DFT results

When a neutral N vacancy in Sr3MoN4 [C2/c] (site 8f at 0.05 0.22 0.38, N-rich) is calculated with DFT (r2SCAN), the defect formation energy without geometry optimisation is 3.26 eV and the ΔM_net is 1 Bohr magnetons.

When a neutral palladium vacancy (VPd) in TiPdGe [P6̄2m] (in the palladium-rich limit) is calculated with DFT (r2SCAN), the defect formation energy without geometry optimisation is 1.99 eV and the ΔM_net is 0.0 Bohr magnetons.

We ran DFT (r2SCAN) on a neutral yttrium vacancy (VY) in Y₂PtSi₃ [P6/mmm] (1a position, fractional coordinates 0, 0, 0, yttrium-rich environment) and found that its defect formation energy without geometry optimisation is 4.11 eV and its ΔM_net is 0.0 Bohr magnetons.

We ran DFT (r2SCAN) on a neutral carbon vacancy (VC) in Zr₄AgC₃ [P6₃/mmc] (2a position, fractional coordinates 0, 0, 0, carbon-rich environment) and found that its defect formation energy without geometry optimisation is 2.70 eV and its ΔM_net is -0.4 Bohr magnetons.

When a neutral nitrogen vacancy (VN) in Sr₂TaO₃N [Cmcm] (in the nitrogen-rich limit) is calculated with DFT (r2SCAN), the defect formation energy without geometry optimisation is 4.20 eV.

When a neutral O vacancy in wolframite-type InVO4 [P2/c] (site 4g at 0.29 0.4 0.04, O-rich) is calculated with DFT (r2SCAN), the defect formation energy without geometry optimisation is 4.18 eV and the ΔM_net is 2 Bohr magnetons.

We ran r²SCAN+rVV10 on a neutral mercury vacancy (VHg) in beta-HgS [F4̄3m] (in the mercury-rich limit) and found that its defect formation energy without geometry optimisation is 2.85 eV.

When a neutral phosphorus vacancy (VP) in Sr₂P₂S₆ [P2₁/c] (in the phosphorus-rich limit) is calculated with DFT (r2SCAN), the defect formation energy without geometry optimisation is 7.10 eV and the ΔM_net is 1 Bohr magnetons.

When a neutral nitrogen vacancy (VN) in MoN [P6₃/mmc] (in the nitrogen-rich limit) is calculated with DFT (r2SCAN), the defect formation energy without geometry optimisation is 1.46 eV and the ΔM_net is 0.0 Bohr magnetons.

When a neutral Rh vacancy in CrRh3 [Pm-3m] (Rh-rich) is calculated with DFT (r2SCAN), the defect formation energy without geometry optimisation is 2.20 eV and the ΔM_net is 0.0 Bohr magnetons.

When a neutral lanthanum vacancy (VLa) in LaGaBi₂ [P6/mmm] (in the lanthanum-rich limit) is calculated with r²SCAN+rVV10, the defect formation energy without geometry optimisation is 5.06 eV.

When a neutral vanadium vacancy (Vac_V) in alpha-VIr [Cmmm] (in the vanadium-rich limit) is calculated with DFT (r2SCAN), the defect formation energy without geometry optimisation is 3.23 eV and the ΔM_net is 2.1 Bohr magnetons.

When a neutral manganese vacancy (VMn) in antiperovskite Mn₃RhN [Pm3̄m] (in the manganese-rich limit) is calculated with DFT (r2SCAN), the defect formation energy without geometry optimisation is 2.10 eV and the ΔM_net is 3.8 Bohr magnetons.

We ran DFT (r2SCAN) on a neutral germanium vacancy (VGe) in D019 Mn₃Ge (in the germanium-rich limit) (remark: ends as Mn on Ge's site beside a vacancy of Mn) and found that its defect formation energy without geometry optimisation is 2.50 eV and its ΔM_net is 2.4 Bohr magnetons.

When a neutral aluminum vacancy (VAl) in AlTi₇N₈ [Fm3̄m] (in the aluminum-rich limit) is calculated with DFT (r2SCAN), the defect formation energy without geometry optimisation is 2.76 eV and the ΔM_net is 0.0 Bohr magnetons.

When a neutral Te vacancy in In2TeSe [P-6m2] (Te-rich) is calculated with r²SCAN+rVV10, the defect formation energy without geometry optimisation is 2.59 eV and the ΔM_net is 0.0 Bohr magnetons.

When a neutral tin vacancy (VSn) in La₂Sn₂O₇ [Fd3̄m] (in the tin-rich limit) is calculated with DFT (r2SCAN), the defect formation energy without geometry optimisation is 13.48 eV and the ΔM_net is 2 Bohr magnetons.

We ran DFT (r2SCAN) on a neutral arsenic vacancy (VAs) in Ba₂Cr₃As₂O₂ [I4/mmm] (in the arsenic-rich limit) and found that its defect formation energy without geometry optimisation is 3.02 eV and its ΔM_net is 0.0 Bohr magnetons.

We ran r²SCAN+rVV10 on a neutral sulfur vacancy (VS) in orthorhombic PdS₂ (in the sulfur-rich limit) and found that its defect formation energy without geometry optimisation is 2.32 eV and its ΔM_net is 0.0 Bohr magnetons.

We ran DFT (r2SCAN) on a neutral oxygen vacancy (VO) in SrCu₂O₃ [Cmmm] (4j site at (0, 0.17, 0.5), O-rich conditions) and found that its defect formation energy without geometry optimisation is 3.08 eV and its ΔM_net is 0.0 Bohr magnetons.

When a neutral oxygen vacancy (VO) in Sr₂ZrIrO₆ [I4/m] (Wyckoff position 8h (0.21, 0.3, 0), in the O-rich limit) is calculated with DFT (r2SCAN), the defect formation energy without geometry optimisation is 5.01 eV and the ΔM_net is 0.0 Bohr magnetons.

When a neutral W vacancy in TiW7 [Im-3m] (site 8c at 0.25 0.25 0.25, W-rich) is calculated with DFT (r2SCAN), the defect formation energy without geometry optimisation is 4.12 eV and the ΔM_net is 0.0 Bohr magnetons.

We ran DFT (r2SCAN) on a neutral calcium vacancy (VCa) in Ca₂Pd₂Ga [C2/c] (in the calcium-rich limit) and found that its defect formation energy without geometry optimisation is 2.72 eV and its ΔM_net is 0.0 Bohr magnetons.

We ran DFT (r2SCAN) on a neutral molybdenum vacancy (VMo) in Mo₂BC [Cmcm] (Mo-rich growth conditions, 4c site at fractional coordinates (0, 0.32, 0.25)) and found that its defect formation energy without geometry optimisation is 2.50 eV and its ΔM_net is 0.0 Bohr magnetons.